Simulation summary

- gaseous LaCl3(NH3), name: amminetrichlorolanthanum: r2SCAN-D4//ωB97X-D3(BJ) (remark: not checked against measurements) vertical ionization energy 9.87 eV, adiabatic IP 9.53 eV, EA (vertical) 0.48 eV, AEA 0.77 eV, first VDE of the corresponding monoanion 1.26 eV
- gaseous Ru(OH), name: hydroxoruthenium: r2SCAN-D4//ωB97X-D3(BJ) (remark: not checked against measurements) vertical ionization energy 7.71 eV, adiabatic IP 7.63 eV
- gaseous PbS2, name: lead disulfide: ωB97M-V//ωB97X-D3(BJ) (remark: not checked against measurements) vertical ionization energy 9.56 eV, adiabatic IP 9.45 eV, EA (vertical) 1.13 eV, AEA 2.37 eV
- gaseous SnH2Ph, name: dihydrido(phenyl)tin: r2SCAN-D4//ωB97X-D3(BJ) (remark: not checked against measurements) vertical ionization energy 7.47 eV, adiabatic IP 6.81 eV, EA (vertical) 1.36 eV, AEA 1.95 eV, first VDE of the corresponding monoanion 2.40 eV
- gaseous TaCl3(OH), name: trichloro(hydroxo)tantalum: B2GP-PLYP-D3(BJ)//ωB97X-D3(BJ) (remark: not checked against measurements) vertical ionization energy 7.33 eV, adiabatic IP 6.59 eV, EA (vertical) 0.79 eV, AEA 1.53 eV, first VDE of the corresponding monoanion 2.43 eV
- gaseous Te(tBu)2, name: bis(tert-butyl)tellurium: PBE0-D3(BJ)//ωB97X-D3(BJ) (remark: not checked against measurements) vertical ionization energy 7.24 eV, adiabatic IP 7.16 eV, EA_ad (anion is a loosely bound fragment complex) 0.17 eV, vertical electron detachment energy of the weakly bound anionic fragment complex 1.85 eV
- gaseous TeH(OEt), name: ethoxohydridotellurium: PBE0-D3(BJ)//ωB97X-D3(BJ) (remark: not checked against measurements) vertical ionization energy 8.47 eV, adiabatic IP 8.13 eV, AEA 0.83 eV, first VDE of the corresponding monoanion 1.75 eV
- gaseous TiH2Cl, name: chlorodihydridotitanium: r2SCAN-D4//ωB97X-D3(BJ) (remark: not checked against measurements) vertical ionization energy 8.78 eV, ionization energy (adiabatic, cation rearranged) 7.51 eV, EA (vertical) 1.23 eV, AEA 1.49 eV, first VDE of the corresponding monoanion 1.78 eV
- gaseous GeH(OH), name: hydrido(hydroxo)germanium: PBE0-D3(BJ)//ωB97X-D3(BJ) (remark: not checked against measurements) vertical ionization energy 9.23 eV, adiabatic IP 8.94 eV, EA (vertical) 0.46 eV, AEA 0.64 eV, first VDE of the corresponding monoanion 0.69 eV
- gaseous (CH2SiH3)2, name: 1,4-disilabutane: CCSD(T)//ωB97X-D3(BJ) vertical ionization energy 10.20 eV, adiabatic IP 9.20 eV
- gaseous P(O)H2, name: dihydridooxophosphorus: PBE0-D3(BJ)//ωB97X-D3(BJ) (remark: not checked against measurements) vertical ionization energy 9.95 eV, adiabatic IP 9.08 eV, EA (vertical) 1.27 eV, AEA 1.74 eV, first VDE of the corresponding monoanion 2.01 eV
- gaseous Nb(OMe)2, name: dimethoxoniobium: ωB97M-V//ωB97X-D3(BJ) (remark: not checked against measurements) vertical ionization energy 6.65 eV, adiabatic IP 6.58 eV, EA (vertical) 0.51 eV, AEA 0.57 eV, first VDE of the corresponding monoanion 0.56 eV